Computed values

Measurements on ZnS (phase not stated) find an ionisation energy of 7.5 eV. r2SCAN predicts that the (11-20) face of hexagonal zinc(II) sulfide (7.7 Å film) has an IP of 6.47 eV.

Experiment gives SiO2 (amorphous) an ionisation energy of 9.4 eV. HSE06@PBE predicts that the (0001) face of α-quartz silicon(IV) oxide [P3₂21] (14.7 Å film) has an IP of 9.79 eV.

r2SCAN predicts that the (11-20) face of CuScTe₂ [P3m1] (4.2 Å film) has an IP of 5.25 eV.

Experimentally, InP (phase not stated) has an ionisation energy of 5.69 eV (photothreshold). PBE predicts that the (10-10) face of WZ indium monophosphide (10.9 Å film) has an IP of 5.17 eV.

As measured, Bi2O2Se (I4/mmm) has an ionisation energy of 5.1 eV (n-type, valence band level). PBEsol gives the (1 0 1) face of bismuth oxyselenide [I4/mmm] (7.4 Å film) an IP of 4.76 eV.

PBE gives the (010) surface of orthorhombic CaCl2 [Pnnm] (16.2 Å film) an IP of 7.87 eV.

PBE gives the (1 1 0) face of SnBeP₂ [I-42d] (5.7 Å film) an IP of 5.18 eV.

PBEsol predicts that the (0001) face of ilmenite-type magnesium metagermanate [R-3] (4.6 Å film) has an IP of 5.08 eV.

LDA gives a nanosheet of Ga₂In₂S₃Te [Cm] (2 layers) (remark: doubtful) an IP of 5.56 eV.

PBEsol predicts that the (1 0 0) face of AuRbO₂ [Cmcm] (4.7 Å film) has an IP of 3.26 eV.

PBEsol gives the (11-20) face of Al₂YInN₄ [P3m1] (6.8 Å film) an IP of 4.40 eV.

r2SCAN gives the (100) surface of HfO2 [P42/nmc] (5.4 Å film) an IP of 4.94 eV.

HSE06+D3(BJ) gives the (11-20) face of InGdN₂ [R-3m] (5.2 Å film) an IP of 3.86 eV.

optB86b-vdW gives the (0 1 0) face of SnMg₂S₃ [Immm] (11.0 Å film) an IP of 4.60 eV.

optB88-vdW predicts that a nanosheet of InSbTe₃ [R3m] (2 layers) (remark: doubtful) has an IP of 3.90 eV.

PBE gives the (11-20) face of SnGeSTe [R3m] (8.2 Å film) an IP of 4.67 eV.

rSCAN predicts that a nanosheet of CdPO₃ has an IP of 8.08 eV.

HSE06@PBE gives a nanosheet of Zr₃Se₂S₄ [P-1] (2 layers) an IP of 6.62 eV.

r2SCAN predicts that the (001) surface of YNbO4 [P2/c] (10.5 Å film) has an IP of 7.49 eV.

PBEsol+D3(BJ) gives a nanosheet of indium(II) telluride [R3m] (1 layer) an IP of 5.51 eV.

PBE+D3(BJ) gives a nanosheet of bismuth tellurium iodide [P3m1] (2 layers) (remark: doubtful) an IP of 5.86 eV.

PBE gives the (0001) face of ilmenite nickel titanium oxide (18.4 Å film) an IP of 6.89 eV.

PBEsol gives the (0001) face of β-trisilicon tetranitride (7.3 Å film) an IP of 5.71 eV.

HSE06@PBE gives an Al atom occupying a B lattice site in a sheet of boron nitride (1 in 16) (remark: doubtful) an IP of 6.70 eV.